Calculated properties

Task: estimate the HSE12s result for a two-dimensional (2D) nanosheet of WMoO6 (-0.8% biaxial strain in its plane).
Answer: calculated smallest direct gap 3.899 eV, hole mass (harmonic mean over directions) 1.059 m_e, energy relative to the unstrained cell 1.856 meV/atom and mean in-plane stress, positive in tension -1.783 N/m

Q: What does SevenNet-0 (machine-learned potential) give for Eu3ScPt4 (P4/mmm)?
A: The lowest optical phonon at the zone centre (negative if imaginary) is 28.41 cm⁻¹.